DFT results

| formula | space group | system | functional | density of states N(E) averaged over approximately E_F ± 0.4 eV [states/eV per atom] |
|---|---|---|---|---|
| Ni5Pt2IrSi8 | Pm | neutral Pt antisite on the Ni site (Pt_Ni) (site 4 of 5), 32-atom simulation cell | DFT-r2SCAN | 0.238 |